Calculated properties

| crystal | symmetry | system | functional | result |
|---|---|---|---|---|
| HfTa2NbN4 | P3m1 | neutral Hf-on-Nb antisite, 32-atom cell | DFT (PBEsol) | N(E) within ~0.4 eV of EF 0.237 states/eV per atom |
| tetragonal Zr₄IrPt(101) | P4/mcc, tetragonal | 6.3 Å thick layer | DFT (r2SCAN) | surface energy 1.85 J/m² |
| triclinic W₄O₆I₅Br₃ | P1, triclinic | - | r²SCAN+rVV10 | mean atomic volume 24.8 Å^3/atom |
| rhombohedral LaYAsSb | R3m, rhombohedral | neutral antimony antisite on the arsenic site, 28-site supercell, all Δμ = 0 relative to the elemental phases | PET-OMat-S (machine-learned potential) | E_form 0.73 eV |